Simulation summary

a shorted capacitor of polar (Pca21) Hf0.5Zr0.5O2 (001) between Ta-ended TaN(111) electrodes (8 cation planes thick, ordered alloy, rock-salt TaN strained to fit the film, abrupt single-domain model, polarization counted from cubic fluorite, with 1 O removed for each outermost cation at its top interface, polarized toward the top interface) was studied in r2SCAN+rVV10 (remark: not checked against measurements), where its mean cation–anion relative polar displacement along the plane normal in the bulk equals 0.29 angstrom.

a shorted Ga$_{0.67}$Sc$_{0.33}$N thin-film capacitor (wurtzite structure, (0001) orientation) with ZrB$_{2}$(0001) electrodes terminated by zirconium (t = 8 cation planes, ordered alloy with the scarcer cation in zigzag chains, ZrB$_{2}$ (AlB$_{2}$ structure) with in-plane lattice set to the film's, uniformly polarized) was studied in r2SCAN+rVV10 (remark: not checked against measurements), where its mean cation–anion relative polar displacement along the plane normal in the bulk equals 0.58 angstrom.